We ran RPBE + transition-state theory with a kT/h prefactor on a regular C-C bond near the interface of SiO2 on the polar faces of 4H-SiC (model 4) (1.1 Å into the 4H-SiC from interface 1, the Si face, (0001), of 4H-SiC against SiO2, total charge 0, reaction: C-C + HCl → C-Cl + H-C) (remark: one path at one site in one model; not checked against measurements) and found that its log10 of the zero-point-corrected forward rate per second (at 125 °C) is -43.7 and its log10 of the zero-point-corrected forward rate per second (at 400 °C) is -20.4. We ran r²SCAN + transition-state theory with a kT/h prefactor on a Si dangling bond (backed by two Si and one Ge, a centre of the Pb family) near the interface of SiO₂ on Si₀.₇₅Ge₀.₂₅(001) strained to the silicon lattice (0.9 Å into the Si0.75Ge0.25 from interface 1, total charge 0, reaction: Si• + HF → Si-F + H) (remark: one path at one site in one model; the released atom ends up bonded, not free; not checked against measurements) and found that its log10 of the zero-point-corrected forward rate per second (at 125 °C) is -3.0 and its log10 of the zero-point-corrected forward rate per second (at 400 °C) is 3.7. We ran HSE06 + transition-state theory with a kT/h prefactor on a Si dangling bond (backed by three O) near the interface of SiO2 on Si(001) (model 3) (3.6 Å into the amorphous SiO2 from interface 2, total charge 0, reaction: Si• + H2 → Si-H + H) (remark: one path at one site in one model; this method missed its lab check) and found that its log10 of the zero-point-corrected forward rate per second (at 125 °C) is 8.6 and its log10 of the zero-point-corrected forward rate per second (at 400 °C) is 10.6. When a Ge dangling bond (backed by three O) near the interface of GeO2 on Ge(001) (3.7 Å into the amorphous GeO2 from interface 2, total charge 0, reaction: Ge-H + HF → Ge-F + H2) is calculated with r²SCAN + transition-state theory with a kT/h prefactor (remark: one path at one site in one model; not checked against measurements), the log10 of the zero-point-corrected forward rate per second (at 125 °C) is -8.5, the log10 of the zero-point-corrected forward rate per second (at 400 °C) is 0.5, the log10 of the zero-point-corrected reverse rate per second (at 125 °C) is -9.6 and the log10 of the zero-point-corrected reverse rate per second (at 400 °C) is -0.2. We ran RPBE + transition-state theory with a kT/h prefactor on V_O defect in the interface region of a-SiO₂ on a-InGaZnO₄, interface model 2 (0.5 Å into the amorphous InGaZnO4 from interface 2, total charge 0, reaction: among the atoms of the O vacancy + H2, a step that breaks In-Si, Zn-O and H-H and forms In-O, In-O, In-O, In-H, Zn-O, Zn-O and Si-H) (remark: one path at one site in one model; a more direct path may be much lower; not checked against measurements) and found that its log10 of the zero-point-corrected forward rate per second (at 125 °C) is -2.8, its log10 of the zero-point-corrected forward rate per second (at 400 °C) is 3.8, its log10 of the zero-point-corrected reverse rate per second (at 125 °C) is -13.9 and its log10 of the zero-point-corrected reverse rate per second (at 400 °C) is -2.7. When a Si_3≡Si• defect near the interface of the HfO₂/SiO₂/Si(001) stack (0.6 Å into the Si from interface 4, the lower (001) face of Si against SiO2, total charge 0, reaction: Si-F + H2O → Si-OH + HF) is calculated with r²SCAN + transition-state theory with a kT/h prefactor (remark: one path at one site in one model; not checked against measurements), the log10 of the zero-point-corrected forward rate per second (at 125 °C) is -3.3, the log10 of the zero-point-corrected forward rate per second (at 400 °C) is 3.6, the log10 of the zero-point-corrected reverse rate per second (at 125 °C) is 0.4 and the log10 of the zero-point-corrected reverse rate per second (at 400 °C) is 5.8.